Task: estimate the DFT-PBEsol result for Fe5Co3 (No. 12) ((001) biaxial strain, ε∥ = +2.4%, ε⊥ = 0).
Answer: density of states within about 0.2 eV of the Fermi level 0.689 states/eV per atom, spin polarisation near the Fermi level -48.57 %, largest spin moment on one atom 2.587 μB and mean in-plane stress, positive in tension 11.01 GPa

Task: estimate the DFT-r2SCAN result for SiH (P-3m1) (-3% biaxial strain in the (0001) plane, other dimensions held) (remark: doubtful).
Answer: hole mass (harmonic mean over directions) 0.279 m_e

Q: What does revPBE give for GeSi5N8 (No. 6) (remark: doubtful: it includes the strain energy of another functional's geometry)?
A: The energy of formation is -0.67 eV per atom.

Q: What does GFN1-xTB (tight binding) give for Al2PAs (R3m)?
A: The volume is 21.4 Å³ per atom.

Task: estimate the DFT-r2SCAN result for Rb2MnCu3F10 (No. 2).
Answer: largest spin moment on one atom 4.490 μB

Q: What does GW (G0W0 from PBE) give for tetragonal perovskite barium metatitanate (-2.4% isotropic strain within the (001) plane)?
A: The calculated band gap is 3.51 eV.
Experiment gives unstrained BaTiO3 (tetragonal, P4mm) a band gap of 3.3 eV.

Task: estimate the rev-vdW-DF2 result for a free-standing 2D crystal of SnGeSe2 (biaxial in-plane strain ε = +1.2%).
Answer: hole mass (harmonic mean over directions) 0.310 m_e, energy relative to the unstrained cell 1.867 meV/atom and mean in-plane stress, positive in tension 1.094 N/m

Task: estimate the DFT-PBEsol result for hafnium zirconate (No. 115) (-1.5% isotropic strain within the (001) plane).
Answer: energy relative to the unstrained cell 9.678 meV/atom and mean in-plane stress, positive in tension -9.254 GPa